DFT results

Formula	Case	Method	Remark	Thermochemical onset at 0 K [eV]
the gas-phase ion-pair formation e⁻ + Zn(allyl)2 → Zn(allyl)⁺ + allyl⁻ + e⁻	-	CCSD(T)//ωB97X-D3(BJ)	not checked against measurements	8.98
gas-phase dissociative ionization e⁻ + SiMe(OSiH3) → Si(OSiH3) + CH3⁺ + 2 e⁻	-	CCSD(T)//ωB97X-D3(BJ)	not checked against measurements	12.96
formation of the SiH(CF3)⁺/H⁻ ion pair in electron collisions with free SiH2(CF3) molecules	-	B2GP-PLYP-D3(BJ)//ωB97X-D3(BJ)	not checked against measurements	11.78
the gas-phase dissociative ionization e⁻ + SiClBr2 → SiClBr + Br⁺ + 2 e⁻	-	ωB97M-V//ωB97X-D3(BJ)	not checked against measurements	13.68
gas-phase dissociative ionization e⁻ + Si(nPr)Cl → Si(nPr) + Cl⁺ + 2 e⁻	-	PBE0-D3(BJ)//ωB97X-D3(BJ)	not checked against measurements	17.45
gas-phase DEA channel RhH(PF3)2 + e⁻ → RhH(PF3)⁻ + PF3	-	PBE0-D3(BJ)//ωB97X-D3(BJ)	not checked against measurements	0.17
electron-impact cracking of SiHF2Cl gas to SiHF2⁺ + Cl + 2e⁻	-	PBE0-D3(BJ)//ωB97X-D3(BJ)	not checked against measurements	13.40
gas-phase ion-pair formation e⁻ + Ge(OH)(OiPr) → Ge(OiPr)⁺ + OH⁻ + e⁻	-	r2SCAN-D4//ωB97X-D3(BJ)	not checked against measurements	9.17
gas-phase dissociative electron attachment e⁻ + (SiH2O)3 → H5O3Si3⁻ (SMILES O1[SiH]O[SiH2]O[SiH2]1) + H	parent molecule: cyclotrisiloxane	B2GP-PLYP-D3(BJ)//ωB97X-D3(BJ)	not checked against measurements	2.36
IF2 + F⁺ + 2e⁻ channel in the electron ionization of gas-phase IF3	-	B2GP-PLYP-D3(BJ)//ωB97X-D3(BJ)	not checked against measurements	20.26
dissociative electron attachment to gas-phase In(NH2)2 forming NH2⁻ and In(NH2)	-	B2GP-PLYP-D3(BJ)//ωB97X-D3(BJ)	not checked against measurements	0.48
gas-phase dissociative electron attachment e⁻ + InH2(NMe3) → InH2⁻ + NMe3	-	PBE0-D3(BJ)//ωB97X-D3(BJ)	not checked against measurements	-0.57
OsF + O⁺ + 2e⁻ channel in the electron ionization of gas-phase OsOF	-	B2GP-PLYP-D3(BJ)//ωB97X-D3(BJ)	not checked against measurements; includes a large, rough spin-orbit shift	19.86
gas-phase dissociative ionization e⁻ + SiBr(OMe)3 → Si(OMe)3 + Br⁺ + 2 e⁻	-	ωB97M-V//ωB97X-D3(BJ)	not checked against measurements	16.16
gas-phase dissociative electron attachment e⁻ + SbH2Et → SbHEt + H⁻	-	ωB97M-V//ωB97X-D3(BJ)	not checked against measurements	2.04
gas-phase dissociative electron attachment e⁻ + BMeBr → BBr⁻ + CH3	-	r2SCAN-D4//ωB97X-D3(BJ)	not checked against measurements	2.62
H-loss channel forming IrF2⁻ in DEA to gaseous IrHF2	-	ωB97M-V//ωB97X-D3(BJ)	not checked against measurements	0.12
the gas-phase dissociative ionization e⁻ + AlCpH → AlH + Cp⁺ + 2 e⁻	-	r2SCAN-D4//ωB97X-D3(BJ)	not checked against measurements	10.58
the gas-phase dissociative electron attachment e⁻ + BOCl → BCl + O⁻	-	r2SCAN-D4//ωB97X-D3(BJ)	not checked against measurements	6.90
the gas-phase ion-pair formation e⁻ + MoMe(CO)2 → MoMe(CO)⁻ + CO⁺ + e⁻	-	r2SCAN-D4//ωB97X-D3(BJ)	not checked against measurements; a ground state's spin is unsure	14.93
dissociative electron capture by gaseous SiH2ClBr to give SiH2Br + Cl⁻	-	B2GP-PLYP-D3(BJ)//ωB97X-D3(BJ)	not checked against measurements	1.09
gas-phase dissociative electron attachment e⁻ + GeCl2(NHMe2) → GeCl(NHMe2) + Cl⁻	-	PBE0-D3(BJ)//ωB97X-D3(BJ)	not checked against measurements	0.63
dissociative electron capture by gaseous CoCl2(C2H4) to give CoCl(C2H4) + Cl⁻	-	PBE0-D3(BJ)//ωB97X-D3(BJ)	not checked against measurements	-0.53
the gas-phase ion-pair formation e⁻ + MoH(CO)5 → MoH(CO)4⁻ + CO⁺ + e⁻	-	B2GP-PLYP-D3(BJ)//ωB97X-D3(BJ)	not checked against measurements	12.40